Computed values

When Cd₂SnCuO₄ in Imm2 is calculated with MVS, the density of states within about 0.2 eV of the Fermi level is 0.302 states/eV per atom.